r2SCAN+rVV10 gives an AgScSe2(10-12)/LaCuO2(01-12) stack a work of separation W_sep of 0.987 J/m^2, a shortest film–substrate distance of 2.00 Å and an interface dipole of 1.11 eV.